Computed values

Q: What does r2SCAN meta-GGA give for orthorhombic CaGeN2 (space group Pna21)?
A: The magnetic moment is 0.0 μB per atom.

Q: What does r2SCAN meta-GGA give for In2IrO6 (space group P42/mnm)?
A: The magnetic moment is 0.0 μB per atom.

Task: estimate the GGA-PBE result for hexagonal MoIrP (space group P-62m).
Answer: magnetic moment 0.0 μB per atom

Q: What does r2SCANh give for half-Heusler lithium zinc nitride?
A: The magnetic moment is 0.0 μB per atom.

Task: estimate the GGA-PBE result for PtIrF8 (space group C2).
Answer: magnetic moment 0.1 μB per atom

Q: What does r2SCAN+U give for monoclinic Na3MnCl6 (space group P21/c) (remark: the magnetic order is undecided)?
A: The magnetic moment is 0.4 μB per atom.

Task: estimate the r2SCAN meta-GGA result for Ca2Rh6B3 (space group Pmm2).
Answer: magnetic moment 0.0 μB per atom

Task: estimate the r2SCAN meta-GGA result for triclinic CuCdSi3As5 (space group P1).
Answer: magnetic moment 0.0 μB per atom

Task: estimate the r2SCAN meta-GGA result for SrLaZn2 (space group Fm-3m).
Answer: magnetic moment 0.0 μB per atom

Q: What does GGA-PBE give for triclinic Be2(HPO3)(H2PO2)2·H2O (space group P1)?
A: The magnetic moment is 0.0 μB per atom.

Task: estimate the r2SCAN+rVV10 result for rhombohedral Ag3Zn2Cl10 (space group R-3).
Answer: magnetic moment 0.2 μB per atom

Q: What does r2SCAN meta-GGA give for monoclinic Y2CoCrO6 (space group P21/c)?
A: The magnetic moment is 0.3 μB per atom.

Task: estimate the r2SCAN+rVV10 result for trigonal SrMg2As2 (space group P-3m1).
Answer: magnetic moment 0.0 μB per atom

Task: estimate the r2SCAN meta-GGA result for tetragonal Ti3Al5Ge2 (space group I4/mmm).
Answer: magnetic moment 0.0 μB per atom

Task: estimate the r2SCAN meta-GGA result for orthorhombic CsKU2Si4O14 (space group Amm2).
Answer: magnetic moment 0.0 μB per atom

Task: estimate the GGA-PBE result for trigonal BaCd2Sb2 (space group P-3m1).
Answer: magnetic moment 0.0 μB per atom

Task: estimate the r2SCAN+rVV10 result for tetragonal zirconium dioxide (space group P4/n).
Answer: magnetic moment 0.0 μB per atom

Task: estimate the r2SCAN+rVV10 result for KYSe2 (space group R-3m).
Answer: magnetic moment 0.0 μB per atom

Q: What does GGA-PBE give for trigonal NaEuGdF6 (space group P3)?
A: The magnetic moment is 0.0 μB per atom.

Task: estimate the GGA-PBE result for PrSbTe (space group Pnma) (remark: 4f moments left out).
Answer: magnetic moment 0.0 μB per atom

Task: estimate the r2SCAN meta-GGA result for orthorhombic BaSc2O4 (space group Cmcm).
Answer: magnetic moment 0.0 μB per atom

Task: estimate the r2SCAN meta-GGA result for Ca2Cu15Ag2 (space group R-3m).
Answer: magnetic moment 0.0 μB per atom

Q: What does r2SCAN meta-GGA give for tetragonal LiAg2F4 (space group I-42m)?
A: The magnetic moment is 0.0 μB per atom.

Q: What does r2SCAN+U give for tetragonal Ba3Sr2Fe3O10(O2) (space group P4/mmm) (remark: the magnetic order is undecided)?
A: The magnetic moment is 0.6 μB per atom.

Task: estimate the r2SCAN meta-GGA result for cubic Ti4Co3Cu (space group Im-3m).
Answer: magnetic moment 0.2 μB per atom

Q: What does r2SCAN+rVV10 give for monoclinic RbTaReO6 (space group Cm)?
A: The magnetic moment is 0.1 μB per atom.

Q: What does r2SCAN meta-GGA give for monoclinic Lu4Bi2O9 (space group C2/m)?
A: The magnetic moment is 0.0 μB per atom.

Q: What does r2SCAN meta-GGA give for RhPtBi4 (space group Cm)?
A: The magnetic moment is 0.0 μB per atom.

Task: estimate the GGA-PBE result for KCdSb (space group Pnma).
Answer: magnetic moment 0.0 μB per atom

Task: estimate the r2SCAN meta-GGA result for trigonal TbLuCF2 (space group P3m1) (remark: 4f moments left out).
Answer: magnetic moment 0.0 μB per atom

Q: What does r2SCAN+rVV10 give for tetragonal AcRu2As2 (space group I4/mmm)?
A: The magnetic moment is 0.0 μB per atom.

Task: estimate the r2SCAN meta-GGA result for tetragonal KNaZrF6 (space group P4/nmm).
Answer: magnetic moment 0.0 μB per atom